Calculated properties

formula & space group & case & method & E_vac − EF [eV] \\
\hline
ScHf2NiIr2Al3 & Amm2 & (102)-oriented surface, NiAl-terminated, with Sc beneath & DFT-r2SCAN & 4.30 \\
NbMnSi & P-62m & (0001)-oriented surface, Mn3Si2-terminated, with Nb3Si beneath & DFT-r2SCAN & 4.24 \\
NdFe4Al8 & I4/mmm & (101)-oriented surface, Al-terminated, with Al and Fe2Al2 beneath & DFT-r2SCAN & 4.26 \\
TaNiP8 & P-31c & (10-10)-oriented surface, TaP4-terminated, with 2 P beneath & DFT-r2SCAN & 4.96 \\
GdTi6Sn4 & R-3m & (0001) surface, ending in GdSn2 over 3 Ti & DFT-r2SCAN & 3.73 \\
Y9In3N2 & P-3m1 & (10-11)-oriented surface, Y6N2-terminated, with Y3In3 beneath & DFT-r2SCAN & 3.23 \\
Hf2ZrAl & P4/mmm & (100)-oriented surface, HfZr-terminated, with HfAl beneath & DFT-r2SCAN & 4.13 \\
LaAu2Si2 & I4/mmm & (103)-oriented surface, Au-terminated, with Si beneath & DFT-r2SCAN & 4.15 \\
TaVB3 & Cmcm & (010)-oriented surface, V-terminated, with B beneath & DFT-r2SCAN & 3.79 \\
Zr6MnSe2 & P-62m & (0001)-oriented surface, Zr3Mn-terminated, with Zr3Se2 beneath & DFT-r2SCAN & 3.67 \\
CaPtAl & Pnma & (100)-oriented surface, Ca-terminated, with Al beneath & DFT-r2SCAN & 2.66 \\
Sr9Sn3O2 & P-3m1 & (0001)-oriented surface, Sr3Sn-terminated, with O, Sr3Sn and O beneath & DFT-r2SCAN & 3.14 \\
Ba2LuIrO6 & Fm-3m & (111) surface, ending in BaO3 over Ir & DFT-r2SCAN & 4.15 \\
Y4HfN5 & I4 & (101)-oriented surface, terminated by half a layer of N, with Y and N beneath & DFT-r2SCAN & 2.70 \\
Ti6O2N & P-31m & (0001) surface, ending in 2 O over 3 Ti & DFT-r2SCAN & 4.44 \\
Cu2AuPSe4 & I-42m & (110)-oriented surface, AuPSe2-terminated, with Se beneath & DFT-r2SCAN & 5.61 \\
MnFeGe & P-3m1 & (10-10)-oriented surface, terminated by half a layer of Mn, with FeGe beneath & DFT-r2SCAN & 4.31 \\
VFe4AlSi2 & R-3m & (11-20)-oriented surface, VFe4AlSi2-terminated, with VFe4AlSi2 beneath & DFT-r2SCAN & 4.86 \\
ordered ScIn0.75Al0.25 & P4/mmm & (001)-oriented surface, Sc-terminated, with Al beneath & DFT-r2SCAN & 3.70 \\
D022 TaNi3 & I4/mmm & (112) surface, ending in TaNi3 over TaNi3 & DFT-r2SCAN & 4.93 \\
CrAl2 & Pnma & (013) surface, ending in CrAl2 over CrAl2 & DFT-r2SCAN & 4.35 \\
HoPtIn & P-62m & (11-21)-oriented surface, PtIn-terminated, with Ho beneath & DFT-r2SCAN & 4.11 \\
TbZn3 & Pnma & (100) surface, ending in half a plane of Zn over Zn and Zn & DFT-r2SCAN & 4.15 \\
C40 HfSn2 & - & (10-10)-oriented surface, terminated by half a layer of Hf, with 2 Sn beneath & DFT-r2SCAN & 3.95 \\